Simulation summary

crystal; system; theory; remark; polar displacement of the cations relative to the anions in the film's middle (in-plane magnitude) [Å]; polar displacement of the cations relative to the anions in the film's middle (out-of-plane magnitude) [Å]
unsupported 5-cation-layer ZrO2 (101) slab cleaved from the tetragonal P42/nmc phase; indexed on a 3.6 × 3.6 × 5.2 Å cell, with 4 × (O replaced by NH) on each face per 45 Å² cell; r2SCAN+rVV10; not checked against measurements; 0.024; 0.000
a free-standing (110) film of 8 cation layers cut from tetragonal (P42/nmc) HfO2; indexed on a 3.6 × 3.6 × 5.2 Å cell, with 2 × (O replaced by 2 F) on each face per 26 Å² cell; r2SCAN+rVV10; "not checked against measurements; it may have no barrier to the lower form; only metastable"; 0.106; 0.003
unsupported 12-cation-layer Hf0.5Zr0.5O2 (110) slab cleaved from the tetragonal P42/nmc phase; indexed on a 3.6 × 3.6 × 5.2 Å cell, Hf and Zr in alternate planes, bare; r2SCAN+rVV10; "not checked against measurements; it may have no barrier to the lower form; only metastable"; 0.031; 0.002